{"compound": "uncovered (111) face of iridium", "system": "surface Ir atom (bonded to 9 Ir, and to N of the adsorbate; 0.2 Å above the adsorbate-free surface's top heavy atom) beside reacted ZrCp(NMe2)3 (split into C9H17N2Zr (on Ir) and C2H6N (on Ir)), coverage 0.98 per nm²", "method": "PBEsol ΔSCF on r2SCAN+rVV10 geometries", "remark": "its lab check passed, but had no case like this; other products may be lower", "Ir 4f7/2 XPS peak position on a Fermi-referenced binding-energy scale calibrated with one measured line [eV]": 60.91, "ΔBE(Ir 4f7/2) vs. the substrate peak [eV]": 0.11}